First-principles data

| compound | system | theory | remark | E$_{slab}$+ads − E$_{slab}$ − E$_{ads}$,free [eV] |
|---|---|---|---|---|
| NiCp2 adsorbed on amorphous SiO2 with 4.1 OH per nm² | molecular adsorbate, areal density 0.69 nm⁻² | rev-vdW-DF2//r2SCAN+rVV10 | the same calculation in r2SCAN+rVV10 missed its lab check; one small patch, and a learned potential made the glass; the surface is metastable, as it has a lower form | -0.77 |